We ran DFT-r2SCAN on manganese iron zinc carbide (Mn2FeZnC) in P4/mmm and found that its states at the Fermi level is 0.36 per eV per atom.

We ran DFT-r2SCAN on the Zr-Ni-Au-In compound ZrNiAuIn in F-43m and found that its absorption of a small sphere in water (400 to 700 nm) is 13 μm²/μm³ and its absorption of a small sphere in water (700 to 1350 nm) is 7.2 μm²/μm³.